Calculated properties

| Compound | System | Method | Remark | Result |
|---|---|---|---|---|
| Se impurity on the As site at the Pt(001)/GaAs(001) interface | 0.78×10¹⁴ per cm² | DFT-r2SCAN | the reference site may not be converged; an idealized interface; this method failed its lab check on Si and Ge | segregation energy E_seg from the GaAs interior -0.95 eV |
| As in place of Si at the interface of GaP on Si(001) | 1.69×10¹⁴ per cm² | DFT-r2SCAN | - | energy of segregation from the silicon interior to the interface -0.11 eV |
| interstitial lithium at the interface of germanium grown on (110)-oriented silicon | 1.59×10¹⁴ per cm² | DFT-HSE06 | - | energy of segregation from the silicon interior to the interface -0.08 eV; energy of segregation from the germanium interior to the interface 0.02 eV; partitioning energy (bulk Ge minus bulk Si) -0.10 eV |
| B-doped NiSi(101)/Si(111) interface (B on Si site) | 0.97×10¹⁴ per cm² | DFT-r2SCAN | an idealized interface; this method failed its lab check | energy of segregation from the silicon interior to the interface -0.71 eV; segregation energy E_seg from the NiSi interior -1.15 eV |
| B-doped ZrSi(001)/Si(111) interface (B on Si site) | 1.95×10¹⁴ per cm² | DFT-r2SCAN | a nearly equal site gives another shift; the contact is strongly strained; the reference site may not be converged; a lone dopant may differ; an idealized interface; this method failed its lab check | energy of segregation from the silicon interior to the interface -0.69 eV; segregation energy E_seg from the ZrSi interior -0.53 eV; energy to move the dopant from the silicon interior to the ZrSi interior -0.16 eV |
| sulfur substituted for germanium or silicon at the interface of Si0.75Ge0.25 grown on Si(110) | 1.19×10¹⁴ per cm² | DFT-HSE06 | the alloy is an ordered stand-in | energy of segregation from the silicon interior to the interface -0.10 eV; segregation energy E_seg from the Si0.75Ge0.25 interior 0.03 eV; energy to move the dopant from the silicon interior to the Si0.75Ge0.25 interior -0.14 eV |
| Mg substituting for Ga at the NiAl(001)/GaAs(001) interface | 0.78×10¹⁴ per cm² | DFT-r2SCAN | the reference site may not be converged; an idealized interface; this method failed its lab check on Si and Ge | segregation energy E_seg from the GaAs interior -0.65 eV |
| silicon substituting for gallium at the Pt(311)/GaN(10-10) interface | 2.02×10¹⁴ per cm² | DFT-r2SCAN | the reference site may not be converged; a lone dopant may differ; an idealized interface; this method failed its lab check on Si and Ge | segregation energy E_seg from the GaN interior -1.84 eV |
| Ga-for-Si substitution at the C49-TiSi2(131)//Si(111) interface | 1.3×10¹⁴ per cm² | DFT-r2SCAN | an idealized interface; this method failed its lab check | energy of segregation from the silicon interior to the interface -0.81 eV; segregation energy from bulk C49-TiSi2 -0.09 eV; redistribution energy of the dopant from bulk Si into bulk C49-TiSi2 -0.72 eV; change in n-type Schottky barrier height (doped − undoped) -0.01 eV |
| B-doped Er3Si5(11-21)/Si(001) interface (B on Si site) | 1.69×10¹⁴ per cm² | DFT-HSE06 | another sort of site lies lower; a lone dopant may differ; an idealized interface; the same calculation in r2SCAN failed its lab check | energy of segregation from the silicon interior to the interface -0.87 eV; segregation energy E_seg from the Er3Si5 interior -0.03 eV; energy to move the dopant from the silicon interior to the Er3Si5 interior -0.83 eV |
| CoSi2(001)/Si(001) interface, sevenfold-coordinated structure, with Ti substituted for Co | 0.84×10¹⁴ per cm² | DFT-r2SCAN | another sort of site lies lower; the contact is strongly strained; an idealized interface; this method failed its lab check | segregation energy E_seg from the CoSi2 interior -0.55 eV |
| In_Si at the Ag(111)/Si(111) interface | 1.95×10¹⁴ per cm² | DFT-HSE06 | another sort of site lies lower; a lone dopant may differ; an idealized interface; the same calculation in r2SCAN failed its lab check | energy of segregation from the silicon interior to the interface -0.69 eV; change in n-type Schottky barrier height (doped − undoped) -0.04 eV |
| Ge in place of Si at the interface of NiSi2(111) on Si(111), type B | 1.95×10¹⁴ per cm² | DFT-r2SCAN | an idealized interface; this method failed its lab check | energy of segregation from the silicon interior to the interface -0.01 eV; segregation energy E_seg from the NiSi2 interior -0.48 eV; energy to move the dopant from the silicon interior to the NiSi2 interior 0.47 eV; change in n-type Schottky barrier height (doped − undoped) -0.01 eV |
| TiSi(111) film on Si(001) substrate, Y on the Ti site at the interface | 1.12×10¹⁴ per cm² | DFT-HSE06 | an idealized interface; the same calculation in r2SCAN failed its lab check | segregation energy E_seg from the TiSi interior -1.55 eV; change in n-type Schottky barrier height (doped − undoped) 0.02 eV |
| Cl_i at the Er3Si5(11-21)/Si(001) interface | 1.69×10¹⁴ per cm² | DFT-r2SCAN | another sort of site lies lower; a nearly equal site gives another shift; a lone dopant may differ; an idealized interface; this method failed its lab check | energy of segregation from the silicon interior to the interface -3.91 eV; segregation energy E_seg from the Er3Si5 interior -2.00 eV; energy to move the dopant from the silicon interior to the Er3Si5 interior -1.91 eV; change in n-type Schottky barrier height (doped − undoped) -0.40 eV |
| GaP/Si(001) heterojunction with In replacing an interfacial Si atom | 1.69×10¹⁴ per cm² | DFT-HSE06 | - | energy of segregation from the silicon interior to the interface -0.91 eV |
| Cl_i at the HfSi2(010)/Si(001) interface | 1.69×10¹⁴ per cm² | DFT-HSE06 | another sort of site lies lower; the contact is strongly strained; a lone dopant may differ; an idealized interface; the same calculation in r2SCAN failed its lab check | energy of segregation from the silicon interior to the interface -2.81 eV; segregation energy E_seg from the HfSi2 interior -1.86 eV; energy to move the dopant from the silicon interior to the HfSi2 interior -0.95 eV |
| Bi in place of Ge or Si at the interface of CoSi2(001) on Si0.5Ge0.5(001) | 1.62×10¹⁴ per cm² | DFT-r2SCAN | the contact is strongly strained; a lone dopant may differ; an idealized interface; this method failed its lab check | segregation energy E_seg from the Si0.5Ge0.5 interior -0.71 eV; segregation energy E_seg from the CoSi2 interior -1.79 eV; partition energy in CoSi2 relative to Si0.5Ge0.5 1.08 eV |
| F in an interfacial interstitial site of the GaAs/Ge(001) heterostructure | 0.78×10¹⁴ per cm² | DFT-r2SCAN | - | energy of segregation from the germanium interior to the interface -0.61 eV; segregation energy E_seg from the GaAs interior -0.17 eV |
| TiSi(111) film on Si(001) substrate, Nb on the Ti site at the interface | 0.56×10¹⁴ per cm² | DFT-r2SCAN | an idealized interface; this method failed its lab check | segregation energy E_seg from the TiSi interior -0.09 eV; change in n-type Schottky barrier height (doped − undoped) -0.01 eV |
| Fe as an interstitial at the interface of SiO2 on Si(001), graded model | 0.84×10¹⁴ per cm² | DFT-r2SCAN | an idealized interface; this method failed its lab check | energy of segregation from the silicon interior to the interface 0.09 eV; dopant-induced potential step at the SiO2/Si interface (positive when SiO2 bands rise relative to Si) -0.07 eV |
| Al in place of Ge or Si at the interface of SiO2 on Si0.75Ge0.25(001) | 0.83×10¹⁴ per cm² | DFT-r2SCAN | an idealized interface; this method failed its lab check | segregation energy E_seg from the Si0.75Ge0.25 interior -0.81 eV |
| Ge impurity on the Si site at the interface between C54-phase TiSi2(311) and Si(111) | 0.43×10¹⁴ per cm² | DFT-r2SCAN | the contact is strongly strained; an idealized interface; this method failed its lab check | energy of segregation from the silicon interior to the interface -0.07 eV; energy change on moving the dopant from bulk C54-phase TiSi2 to the interface -0.25 eV |
| NiSi0.5Ge0.5(010)//Si0.5Ge0.5(001) interface, Pt on Ni site | 1.62×10¹⁴ per cm² | DFT-r2SCAN | an idealized interface; this method failed its lab check | segregation energy E_seg from the NiSi0.5Ge0.5 interior -0.37 eV; change in n-type Schottky barrier height (doped − undoped) -0.03 eV |
| NiSi2(111)/Si(111) interface (type A) with interstitial F | 1.95×10¹⁴ per cm² | DFT-HSE06 | another sort of site lies lower; a nearly equal site gives another shift; this method puts another site lower; a lone dopant may differ; an idealized interface; the same calculation in r2SCAN failed its lab check | energy of segregation from the silicon interior to the interface -0.39 eV; segregation energy E_seg from the NiSi2 interior -1.56 eV; energy to move the dopant from the silicon interior to the NiSi2 interior 1.17 eV; change in n-type Schottky barrier height (doped − undoped) 0.01 eV |
| Si substituting for Ga at the NiAl(001)/GaAs(001) interface | 0.78×10¹⁴ per cm² | DFT-r2SCAN | the reference site may not be converged; an idealized interface; this method failed its lab check on Si and Ge | segregation energy E_seg from the GaAs interior -0.60 eV |
| P in place of Ge at the interface of PtGe2(100) on Ge(001) | 1.55×10¹⁴ per cm² | DFT-r2SCAN | the contact is strongly strained; the reference site may not be converged; a lone dopant may differ; an idealized interface; this method failed its lab check | energy of segregation from the germanium interior to the interface -1.16 eV; segregation energy E_seg from the PtGe2 interior -0.22 eV; energy to move the dopant from the germanium interior to the PtGe2 interior -0.93 eV |
| NiSi(010) film on Si(001) substrate, Ti on the Ni site at the interface | 0.84×10¹⁴ per cm² | DFT-r2SCAN | another sort of site lies lower; an idealized interface; this method failed its lab check | segregation energy E_seg from the NiSi interior -0.90 eV; change in n-type Schottky barrier height (doped − undoped) -0.01 eV |
| S-for-As or S-for-P substitution at the heterointerface of In0.5Ga0.5P on (001)-oriented GaAs | 0.78×10¹⁴ per cm² | DFT-r2SCAN | - | segregation energy E_seg from the GaAs interior -0.20 eV; segregation energy E_seg from the In0.5Ga0.5P interior 0.01 eV |
| interstitial Ni at the SiO2/Si(001) interface, graded model | 0.42×10¹⁴ per cm² | DFT-r2SCAN | an idealized interface; this method failed its lab check | energy of segregation from the silicon interior to the interface -0.19 eV; dopant-induced potential step at the SiO2/Si interface (positive when SiO2 bands rise relative to Si) 0.00 eV |
| F interstitial at the Al(001)/Si(001) interface | 1.69×10¹⁴ per cm² | DFT-HSE06 | another sort of site lies lower; the contact is strongly strained; a lone dopant may differ; an idealized interface; the same calculation in r2SCAN failed its lab check | energy of segregation from the silicon interior to the interface -2.25 eV; energy of segregation from the aluminum interior to the interface -1.64 eV; partitioning energy (bulk Al minus bulk Si) -0.62 eV |
| N in place of Si at the interface of C54-TiSi2(010) on Si(001) | 0.67×10¹⁴ per cm² | DFT-r2SCAN | another sort of site lies lower; a nearly equal site gives another shift; the contact is strongly strained; an idealized interface; this method failed its lab check | energy of segregation from the silicon interior to the interface -2.06 eV; energy change on moving the dopant from bulk C54-phase TiSi2 to the interface -2.39 eV |